Computed values

r²SCAN predicts that a threefold-coordinated Si atom (O_3≡Si•) near the interface of SiO2 on Si(001) (model 3) (3.6 Å into the amorphous SiO2 from interface 2, total charge 0, reaction: Si-H + NH3 → Si-NH2 + H2) (remark: one path at one site in one model; not checked against measurements) has a transition-state energy relative to the isolated neutral passivated site and gas-phase NH3 of 1.39 eV.